## Cr2SbTe [P-6m2], +2.4% biaxial strain in the (0001) plane, other dimensions held
DFT (PBEsol) results
net spin moment: 1.58 μ_B/atom

## SnSiO4 [Cc], +1.2% uniaxial strain along [010]
r2SCAN meta-GGA results
remark: doubtful
directionally averaged hole effective mass (harmonic mean): 3.736 m₀